Computed values

PBEsol run on Bi3Sr2Ba3 in P-4m2 (remark: doubtful: it includes the strain energy of another functional's geometry) finished: formation energy = -0.7 eV per atom
rev-vdW-DF2 run on ordered Ta1.5Nb1.5Br8 in Cm, +1% (001) biaxial strain finished: energy relative to the unstrained cell = 1.977 meV/atom, mean in-plane stress, positive in tension = 1.213 GPa
PBE+D3(BJ) run on Cu2SbBr in P3m1 finished: volume = 23 Å³ per atom
PBEsol run on NiFeSi4 in P4/mmm finished: density of states within about 0.2 eV of the Fermi level = 0.434 states/eV per atom, shear modulus (Hill average) = 65.75 GPa, Young's modulus (Hill average) = 176.2 GPa, elastic constant C11 = 283.9 GPa, elastic constant C12 = 107.2 GPa, elastic constant C13 = 157.2 GPa
HSE06@PBE run on BaSrZr2O6 in Amm2, +4.5% shear strain between [010] and [001] finished: computed smallest direct gap = 5.640 eV
PET-MAD-S 1.6+D3(BJ) (machine-learned potential) run on ordered Hf0.25Zr0.75O2 in Pmm2, +0.8% (100) biaxial strain finished: energy relative to the unstrained cell = 1.377 meV/atom, mean in-plane stress, positive in tension = 2.397 GPa
PBE run on MoWN2I2 in P-6m2, under 5 GPa finished: density of states within about 0.2 eV of the Fermi level = 0.382 states/eV per atom
PBEsol run on Al2Pt9Ge in P-3m1 finished: density = 17.77 g/cm³, mean distance to the nearest neighbour = 2.731 Å, lattice constant a = 5.492 Å, lattice constant c = 6.733 Å, mean distance from the Pt site to its 12 nearest neighbours = 2.747 Å
SevenNet-0 (machine-learned potential) run on ZrHf6C7 in R-3m finished: volume = 13 Å³ per atom
PET-OMAD-S (machine-learned potential) run on Ge3C in P3m1 finished: bulk modulus = 96 GPa
PBE run on CrHf2N3 in P-3m1 finished: density of states within about 0.4 eV of the Fermi level = 0.351 states/eV per atom, spin polarisation near the Fermi level = 6.86 %, largest spin moment on one atom = 2.434 μB
r2SCAN run on Pb3HfTi2S9 in Cmmm finished: formation energy = -1.0 eV per atom
rigid-ion Morse (force field) run on ordered Mg0.75Zn0.25O in R-3m finished: shear modulus (Hill average) = 103.6 GPa, Young's modulus (Hill average) = 259.2 GPa, elastic constant C11 = 314.4 GPa, elastic constant C12 = 105.5 GPa, elastic constant C13 = 100.5 GPa, elastic constant C33 = 319.6 GPa
r2SCAN run on In3GaSb4 in Cm finished: formation energy = -0.2 eV per atom
r2SCAN run on zincblende silver monochloride finished: computed band gap = 1.5 eV; vs experiment: AgCl (Fm-3m): band gap 3.2 eV (indirect)
PBEsol run on AlGaSc2O6 in R3 finished: lattice constant a = 5.103 Å, lattice constant c = 13.74 Å, density = 4.544 g/cm³, mean distance to the nearest neighbour = 1.945 Å